DFT results

C2H8N6NiS2 [P2_1/c, no. 14] / DFT-LDA (remark: doubtful) / hole mass (harmonic mean over directions) 4.614 m_e
MgHg2ZnSe4 [Aem2] / DFT (PBEsol) (remark: doubtful) / hole mass (harmonic mean over directions) 0.122 m_e
alpha-Bi2O3 [P21/c], +2% uniaxial strain along [100], other dimensions held / DFT (PBEsol) / hole mass (harmonic mean over directions) 1.250 m_e / energy relative to the unstrained cell 1.980 meV/atom / uniaxial stress, positive in tension 2.115 GPa
Pb3BaO4 [P-62c, no. 190] / DFT (PBEsol) / hole mass (harmonic mean over directions) 0.895 m_e / shear modulus (Hill average) 16.65 GPa / Young's modulus (Hill average) 42.76 GPa / elastic constant C11 42.84 GPa / elastic constant C12 27.69 GPa